Task: estimate the TM result for In-site Sc in AISe (AgInSe2) in R-3m, no. 166 (1 out of 7).
Answer: average DOS within approximately ±0.4 eV of the Fermi level 0.246 states/eV per atom

Task: estimate the hybrid DFT (HSE06) result for the (110) surface of Hf4C3N in P4/mmm (4.6 Å film) (remark: doubtful).
Answer: work function φ 2.62 eV

Q: What does DFT (PBEsol) give for ordered CdS0.6Te0.4 in Imm2, no. 44 (remark: without LO-TO splitting)?
A: The highest phonon wavenumber at q = 0 (without LO–TO splitting) is 287 cm^-1.

Task: estimate the PET-OMat-S (machine-learned potential) result for the (110) surface of MnCoGa in I4mm, no. 107 (8.3 Å thin film).
Answer: γ_surf 1.34 J m-2